Computed values

compound	expt.	theory	remark	result
Cmcm ScSi(001) on P21/c HfO2(111), fit 2	-	r2SCAN+rVV10 with HSE06 band edges	this method failed a lab check: a barrier's change between two metals on one substrate	φ_Bn 0.949 eV; φ_Bp 4.72 eV
Al(100)/tetragonal GeO2(100)	-	r2SCAN+rVV10 with HSE06 band edges	this method failed a lab check: a barrier's change between two metals on one substrate	φ_Bn -0.118 eV; φ_Bp 3.87 eV
CuMnAs(100)/Ag3AsS4(010)	-	r2SCAN+rVV10 with HSE06 band edges	this method failed a lab check: a barrier's change between two metals on one substrate	φ_Bn 0.362 eV; φ_Bp 1.23 eV
Pd(111) on a LiGaO2(010) (β-NaFeO2 structure) substrate	-	r2SCAN+rVV10 with HSE06 band edges	-	φ_Bn 2.21 eV
Pm-3m ScPt3(110) on F-43m BN(110), fit 2	-	r2SCAN+rVV10 with HSE06 band edges	this method failed a lab check: a barrier's change between two metals on one substrate	φ_Bn 3.06 eV; φ_Bp 2.73 eV
Im-3m W(110) on Fd-3m Si(110)	W on Si: Schottky barrier for electrons 0.67 eV (300 K, n-type, approximate), Schottky barrier for holes 0.45 eV (p-type Si)	r2SCAN+rVV10 with HSE06 band edges	this method failed a lab check: a barrier's change between two metals on one substrate	φ_Bn 0.353 eV; φ_Bp 0.763 eV
Ag(111)/rhombohedral Al2O3(01-12)	Ag on Al2O3: Schottky barrier for electrons 2.71 eV (film, 77 K, thermally grown AlOx, 2.5 nm, Fowler-Nordheim tunnelling onset)	r2SCAN+rVV10 with HSE06 band edges	this method failed a lab check: a barrier's change between two metals on one substrate	φ_Bn 3.91 eV; φ_Bp 4.28 eV
YIr2(100)/Ba4As2O(001)	-	r2SCAN+rVV10 with HSE06 band edges	this method failed a lab check: a barrier's change between two metals on one substrate	φ_Bn -0.0116 eV; φ_Bp 1.14 eV
Al(100)/tetragonal HfO2(001)	Al on HfO2: Schottky barrier for electrons 1.28 eV (film)	r2SCAN+rVV10 with HSE06 band edges	this method failed a lab check: a barrier's change between two metals on one substrate	φ_Bn 1.26 eV; φ_Bp 5.04 eV
Ta2Se/SnSe monolayer junction	-	r2SCAN+rVV10 with HSE06 band edges	this method failed a lab check: a barrier's change between two contacts, against spectra	φ_Bn 0.622 eV; φ_Bp 0.923 eV
Re(0001)/AlAsO4(0001)	-	r2SCAN+rVV10 with HSE06 band edges	this method failed a lab check: a barrier's change between two metals on one substrate	φ_Bn 1.28 eV; φ_Bp 4.95 eV
monolayer ZrS3 on Rh(111)	-	r2SCAN+rVV10 with HSE06 band edges	the sheet didn't stay whole; this method failed a lab check: a barrier's change between two contacts, against spectra	φ_Bn 0.406 eV; φ_Bp 1.62 eV
Ag(001) on HfO2(210) (polar orthorhombic hafnia structure)	-	r2SCAN+rVV10 with HSE06 band edges	-	φ_Bn 2.60 eV
R-3m Sb(0001) on F-43m CdSe(111)A	-	r2SCAN+rVV10 with HSE06 band edges	this method failed a lab check: a barrier's change between two metals on one substrate	φ_Bn 0.497 eV; φ_Bp 0.893 eV
cubic NbN(100)/cubic GaN(100)	-	r2SCAN+rVV10 with HSE06 band edges	this method failed a lab check: a barrier's change between two metals on one substrate	φ_Bn 1.30 eV; φ_Bp 1.71 eV
P-31m Ta2N(10-10) on F-43m ZnS(110)	-	r2SCAN+rVV10 with HSE06 band edges	this method failed a lab check: a barrier's change between two metals on one substrate	φ_Bn 0.970 eV; φ_Bp 2.43 eV